## hexagonal indium gallium sulfide (InGaS2) in P-6m2, ε_[0001] = +3%, uniaxial
PBE+D3(BJ) results
remark: doubtful
mean electronic relative permittivity: 6.466
long-wavelength refractive index (mean over directions): 2.543

## hexagonal NbSiC2 in P63mc
GGA-PBE results
density of states within about 0.2 eV of the Fermi level: 0.433 states/eV per atom

## cubic intermetallic Pt3Au in Pm-3m
GGA-PBEsol results
density of states within about 0.2 eV of the Fermi level: 1.044 states/eV per atom

## Zr9Mo4Co in P63/mmc
GGA-PBE results
volume: 20.1 Å³/atom

## monoclinic copper gallium aluminum oxide (Cu3Ga2AlO6) in C2/m
GGA-PBE results
mean distance from the Ga site to its 6 nearest neighbours: 2.017 Å

## tetragonal sodium lutetium oxide (NaLuO2) in I41/amd, +2.25% (001) biaxial strain
GGA-PBE results
lattice constant a: 4.634 Å
lattice constant c: 9.850 Å
density: 7.222 g/cm³
mean distance to the nearest neighbour: 2.236 Å
shortest distance from Lu to its first shell of neighbours: 2.205 Å
longest distance from Lu to its first shell of neighbours: 2.331 Å

## hexagonal strontium chromium tungsten oxide (Sr3Cr2WO9) in P63/mmc
PBE+U results
largest spin moment on one atom: 2.850 μB

## TiMoSe2Te2 in Pm, at 0.5 GPa
PBE+D3(BJ) results
lattice constant a: 5.970 Å
lattice constant b: 3.446 Å
lattice constant c: 13.08 Å
density: 6.952 g/cm³
mean distance to the nearest neighbour: 2.595 Å
shortest distance from Te to its first shell of neighbours: 2.726 Å

## monoclinic indium gallium aluminum nitride (InGaAl4N6) in Cm, +1.6% (100) biaxial strain, out-of-plane dimension fixed
HSE06@PBE results
calculated smallest direct gap: 3.546 eV

## CdTeMoO6, 2D sheet, uniaxial strain of +3% in the sheet plane, transverse to the shortest primitive vector, no Poisson relaxation
PBE0@PBE results
electron affinity: 3.91 eV

## Li3AuH4O4 in Cm
SevenNet-l3i5 (machine-learned potential) results
bulk modulus: 42 GPa

## monoclinic lead zirconium tin selenide (Pb2ZrSnSe6) in Cm
mBJ results
calculated smallest direct gap: 1.379 eV